Computed values

low-density amorphous InGaZnO$_{4}$ (4.75 g/cm³), O atom (bonded to 1 In, 1 Ga and 1 Zn; 3.21 Å from the defect) at interstitial H (charge -1; as a hydroxyl; nearest metals Zn at 2.6 Å, In at 2.7 Å, Ga at 2.7 Å, Zn at 2.8 Å and Ga at 2.9 Å) by r2SCAN (remark: such values missed their lab check; a learned potential made the glass; metals trap two of the electrons, and in HSE06 such forms are almost never as stable as charge +1; includes a lasting rearrangement of the glass) → nuclear quadrupole coupling constant C_Q of ¹⁷O -3.42 MHz, asymmetry η$_{Q}$ of the quadrupole coupling tensor 0.36